Simulation summary

Ti₃VO₈ (P4̄m2) | rSCAN | maximum atom-resolved spin moment 1.047 Bohr magnetons
BaAl2TiO6 (P4/mmm) | r2SCAN meta-GGA | computed electronic band gap 0.55 eV
Li₂MnSnS₄ (I4̄2m) | MACE-MPA-0 (machine-learned potential) | formation energy -0.86 eV atom⁻¹
La₂NiAlO₆ (P4/mmm) | PET-OMat-S (machine-learned potential) | Hill shear modulus 95.07 GPa | Young's modulus E in the Hill approximation 240.9 GPa | elastic stiffness coefficient c11 308.3 GPa | elastic stiffness coefficient c12 96.41 GPa | elastic stiffness coefficient c13 104.4 GPa | elastic stiffness coefficient c33 323.6 GPa
Li₆CSe (P6̄m2), at 3 GPa | RPBE | D(E) averaged from about 0.2 eV below to about 0.2 eV above EF 0.104 states/eV per atom
In3GaTe4, sheet, +1.5% biaxial strain in its plane | HSE06@PBE | computed min. direct gap 1.659 eV
cubic CsPbF3 (Pm-3m) | LAK | computed electronic band gap 3.30 eV
TiRu₆Ge₃Si₃ (P3m1) | DFT (PBE) | D_calc 8.159 g/cm³ | average nearest-neighbour interatomic distance 2.475 angstrom | cell length a 5.403 angstrom | lattice constant c 7.699 angstrom | average distance from the Ru site to its 10 nearest neighbors 2.630 angstrom
MgMnTe₂ (P4̄m2), +2.4% uniaxial strain along [001] | DFT (PBE) | net spin moment 0.00 Bohr magnetons per atom
BiScH₆ (Fm3̄m) | PET-OMAD-S (machine-learned potential) | Hill shear modulus 15.64 GPa | Young's modulus E in the Hill approximation 41.16 GPa | elastic stiffness coefficient c11 108.5 GPa | elastic stiffness coefficient c12 1.50 GPa | elastic stiffness coefficient c44 4.54 GPa
ordered TlTa₀.₅Nb₀.₅O₃ (P4/mmm) | MACE-MPA-0+D3(BJ) (machine-learned potential) | elastic stiffness coefficient c44 77.41 GPa
LaSbSc2O6 (R32), at 16 GPa | mBJ | harmonic mean of the directional hole effective masses 1.093 mₑ